formula, symmetry, functional, remark, enthalpy of mixing ΔH_mix from the P21 end members YNbO₄ and YTaO₄ [meV/atom]
triclinic Y₂TaNbO₈, P1, PBE, doubtful: it includes the strain energy of another functional's geometry, 0.817